Computed values

GGA-PBEsol run on tetragonal MgCu2GeTe4 (space group I-42m) (remark: with PBEsol standing in) finished: mean ²⁵Mg NMR shielding constant = 488.4 ppm